| Compound | Functional | Remark | ΔE_f (vs. H2O(g), CH4(g), H2(g)) [eV] |
|---|---|---|---|
| OCHCH2CO adsorbed on Ir(100) | RPBE//rev-vdW-DF2 | the same calculation in rev-vdW-DF2 missed its lab check | 4.65 |